Valence-band holes in TaBaSe$_3$ [P6$_3$/mmc, hexagonal] was studied in r2SCAN+SOC (remark: The undoped crystal's own electrons and holes change the coefficient by 10 μV/K or more up to 10²¹ per cm³ at 300 K, up to 10²¹ at 600 K and up to 10²¹ at 900 K, and the second set's often at heavier doping and lower temperature too. Those values, of which some even have their sign reversed, hang on the overlap, and on giving electrons and holes the same relaxation time. r2SCAN can close a real gap), where its Seebeck coefficient at 900 K (doping 1e+18 per cm³) equals 3 μV/K, its Seebeck coefficient at 900 K (doping 1e+19 per cm³) equals 3 μV/K, its Seebeck coefficient at 900 K (doping 1e+20 per cm³) equals 3 μV/K and its Seebeck coefficient at 900 K (doping 1e+21 per cm³) equals -4 μV/K.